Calculated properties

We ran transition-state theory on rev-vdW-DF2//r2SCAN+rVV10 on the reaction [C2H3O2]* + HfCpCl3 → Cl* + [C2H3O2]Hf(C5H5)Cl2 (HfCpCl3 = trichloro(cyclopentadienyl)hafnium) at a full inhibitor layer of acetic acid (bound by AcOH + NH2* → C2H3O2* + NH3; 4.3 per nm²), less one molecule per cell, on amorphous Si3N4 with 4.3×10¹⁴ cm⁻² NH2 and 4.3×10¹⁴ cm⁻² NH (1.16 nm² surface unit cell, gas-phase pressure of 10 Pa) (remark: not checked against measurements; its edge-sharing tetrahedra may be unusually reactive; one patch of a glass that a learned potential made; the slab has a lower form; with estimated vibrations) and found that its common logarithm of the forward reaction rate coefficient (per second, from the adsorbed state) at 250 °C is -5.7.

We ran transition-state theory on ωB97M-V//r2SCAN+rVV10 on the reaction Ru(tmm)(CO)3 → Ru(tmm)(CO)2* + CO (Ru(tmm)(CO)3 = tricarbonyl(trimethylenemethane)ruthenium) at a full inhibitor layer of octylphosphonic acid (bound by OctPO3H2 + OH* → PC8H18O3* + H2O; 0.7 per nm²) on methyl-functionalized amorphous SiO2 (model of SiOCH) with 2.8 Si-CH3/nm² and 1.4 OH/nm² (1.45 nm² surface unit cell, gas-phase pressure of 10 Pa) (remark: not checked against measurements; a spectator ligand has slipped on or left its metal; from a constrained structure, not a true saddle; one patch of a glass that a learned potential made; the constraint may raise the top; the slab may have a lower form; the true top may be higher; with estimated vibrations) and found that its common logarithm of the forward reaction rate coefficient (per second, from the adsorbed state) at 250 °C is -7.6.

When the reaction Mo(cht)(CO)3 → Mo(cht)(CO)2* + CO (Mo(cht)(CO)3 = tricarbonyl(cycloheptatriene)molybdenum) at a full inhibitor layer of aniline (bound by aniline + OH* → C6H6N* + H2O; 4.5 per nm²), less one molecule per cell, on amorphous Al2O3 with 7.2 OH per 100 Å² of surface (1.11 nm² surface unit cell, gas-phase pressure of 10 Pa) is calculated with transition-state theory on ωB97M-V//r2SCAN+rVV10 (remark: not checked against measurements; from a constrained structure, not a true saddle; one patch of a glass that a learned potential made; the slab has a lower form; with estimated vibrations), the common logarithm of the forward reaction rate coefficient (per second, from the adsorbed state) at 250 °C is -31.9.

When the reaction [I]* + Hf(NMe2)4 → NMe2* + [I]Hf(NMe2)3 (Hf(NMe2)4 = tetrakis(dimethylamido)hafnium) at a full inhibitor layer of iodoethane (bound by EtI → C2H4* + I* + ½ H2; 2.7 per nm²) on bare (110) face of tungsten (1.48 nm² surface unit cell, gas-phase pressure of 10 Pa) is calculated with transition-state theory on optB88-vdW//r2SCAN+rVV10 (remark: not checked against measurements; an unconfirmed saddle; with estimated vibrations), the common logarithm of the forward reaction rate coefficient (per second, from the adsorbed state) at 250 °C is -6.3.

When the reaction Hf(NMe2)4 → HfC8H24N4(H)* (in which the surface's O-H bond parts, with what it took from the surface in brackets; Hf(NMe2)4 = tetrakis(dimethylamido)hafnium) at a full inhibitor layer of butylamine (bound by BuNH2 + OH* → C4H10N* + H2O; 4.2 per nm²), less one molecule per cell, on amorphous HfO2 with 6.7 OH per 100 Å² of surface (1.19 nm² surface unit cell, gas-phase pressure of 10 Pa) is calculated with transition-state theory on optB88-vdW//r2SCAN+rVV10 (remark: not checked against measurements; from a constrained structure, not a true saddle; one patch of a glass that a learned potential made; the top may be a constrained point on the way into the layer; with estimated vibrations), the common logarithm of the forward reaction rate coefficient (per second, from the adsorbed state) at 250 °C is -1.9.

When the reaction Hf(MeCp)2Me(OMe) → C14H19HfO* + H* (by C-H scission; Hf(MeCp)2Me(OMe) = methoxo(methyl)bis(methylcyclopentadienyl)hafnium) at a full inhibitor layer of butanethiol (bound by BuSH → C4H9S* + ½ H2; 5.7 per nm²) on bare (0001) face of ruthenium (1.57 nm² surface unit cell, gas-phase pressure of 10 Pa) is calculated with transition-state theory on optB88-vdW//r2SCAN+rVV10 (remark: not checked against measurements; a surface atom is drawn up, over an unknown barrier; from a constrained structure, not a true saddle; the inhibitors move aside, over an unknown barrier; with estimated vibrations), the common logarithm of the forward reaction rate coefficient (per second, from the adsorbed state) at 250 °C is -51.7.